With DFT-PBEsol, we obtain for Al2ZnS4 in P-42m, No. 111 a highest Γ-point phonon frequency of the simulation cell of 472.4 cm-1.
Calculations on Ti4NbWAl6 in C2/m with DFT-PBEsol yield an enthalpy of formation of -0.3 eV atom⁻¹.
Calculations on SrBaTe2 in P4/mmm, No. 123 (+2% uniaxial strain along [001], other dimensions held) with hybrid DFT (HSE06) yield a calculated lowest direct bandgap of 2.446 eV.
As measured, SnBaO3 (cubic perovskite, Pm-3m) has a band gap of 2.99 eV (single crystal, 298 K, indirect, melt-grown, undoped, optical absorption). Calculations on SnBaO3 in Cmcm, No. 63 with hybrid DFT (HSE06) yield a calculated bandgap of 3.8 eV.
With PET-OMat-S (machine-learned potential), we obtain for LaRuCoB2 in I-4m2 an enthalpy of formation of -0.5 eV atom⁻¹.
With hybrid DFT (HSE06), we obtain for AlCu2Nb in P63/mmc, No. 194 a DOS within ~0.2 eV of EF of 0.217 states/eV per atom.
Calculations on Ga2STe2 in Imm2, No. 44 (at 4 GPa) with hybrid DFT (HSE06) yield a calculated lowest direct bandgap of 2.330 eV.
Calculations on GeSi7 in Pmm2, No. 25 with M06-2X yield a calculated lowest direct bandgap of 3.110 eV.
Calculations on In3AlP4 in I-42m with r2SCAN+D3(BJ)-ATM yield an average ε∞ of 8.931 and a long-wavelength index of refraction (isotropic average) of 2.989.
With DFT-PBEsol, we obtain for V2TiTa3N6 in P-6, No. 174 a DOS within ~0.4 eV of EF of 0.170 states/eV per atom, a shear modulus (VRH average) of 179.4 GPa, an aggregate Young's modulus Y (VRH) of 447.6 GPa, an elastic constant C11 of 526.6 GPa, an elastic constant C12 of 220.7 GPa and an elastic constant C13 of 125.0 GPa.
With DFT (LDA), we obtain for AlPd3 in P4/mbm, No. 127 (remark: doubtful: it includes the strain energy of another functional's geometry) an enthalpy of formation of -0.7 eV atom⁻¹.
In the lab, unstrained Ru3Nb (phase not stated) shows a band gap of 0 eV (a metal, no gap). With SCAN+rVV10, we obtain for L12 Ru3Nb (+2% uniaxial strain along [001], other dimensions held) a calculated bandgap of 0.0 eV.
With r2SCAN+rVV10+SOC, we obtain for Ba4Cl3FAt4 in I-42m a calculated bandgap of 2.9 eV.
With hybrid DFT (HSE06), we obtain for CaAu2SiS4 in Pmn21, No. 31 a calculated bandgap of 2.8 eV.
Calculations on Ni5Pd in P-6m2, No. 187 with hybrid DFT (HSE06) yield a net spin moment of 0.8 μB per atom.
Calculations on AlTl4AgSe8 in P-42m, No. 111 (on the lattice of AgIn4AlSe8) with DFT-PBEsol (remark: without LO-TO splitting) yield a top zone-centre optical mode of 354 cm-1.